DFT results

We ran r2SCAN on a sheet of ZrS2 (+1.5% uniaxial strain along a shortest lattice vector, other dimensions held) and found that its CBM depth below vacuum is 5.20 eV.